Computed values

TiIrO₃ (R3c, no. 161) by PET-OMat-S (machine-learned potential) => cell volume per atom 11.0 Å3/atom